DFT results

Pb3Si3N8 (Pm, No. 6) by WC → mean atomic volume 13.8 A^3/atom
NiAs-type CrTe, alternating spin-up and spin-down (10-10) planes by DFT (PBEsol) → density of states within about 0.4 eV of the Fermi energy 0.678 states/eV per atom, largest atomic spin magnetic moment 3.255 Bohr magnetons, ΔE vs. ferromagnetic start 74.40 meV per Cr atom; vs lab value: CrTe (NiAs type, P63/mmc): ordered moment = 2.45 μB (for Cr)
ordered Zr0.5Ti0.5Mn2 (P-3m1, No. 164) by DFT (PBE) → largest atomic spin magnetic moment 1.310 Bohr magnetons
ordered Hf0.5Zr0.5O2 (Pc, No. 7), (010) in-plane biaxial strain of +1%, no out-of-plane cell relaxation by DFT (PBEsol) → strain-induced change in total energy 2.791 meV atom⁻¹, mean in-plane stress σ_∥ (positive = tensile) 3.920 GPa
barium calcium tin oxide (Ba2CaSn3O9) (P4/mmm, No. 123), in the unit cell of Ba2CaTi3O9 by DFT-LDA → directionally averaged hole effective mass (harmonic mean) 2.215 m_e
SrAlSn intermetallic (P-6m2, No. 187) by DFT (PBEsol) → density 4.575 g/cc, average distance from each atom to its closest neighbor 2.935 Å, a-axis length 4.571 Å, unit cell dimension c 4.681 Å, average distance from the Sn site to its 3 nearest neighbors 2.639 Å
Ba2PSbS6 (Fm-3m, No. 225) by revPBE+D3(BJ) (remark: doubtful: it includes the strain energy of another functional's geometry) → E_form -1.04 eV atom⁻¹
Ge2N2O (Imm2, No. 44) by DFT (PBEsol) → lowest q = 0 optical phonon frequency ν_opt (minus sign if imaginary) 178.2 cm-1, mean clamped-ion dielectric constant 4.148, long-wavelength index of refraction (isotropic average) 2.037; vs lab value: Ge2N2O (phase not stated): refractive index = 1.8 (film, GeO2 layer nitrided by long ammonia anneal)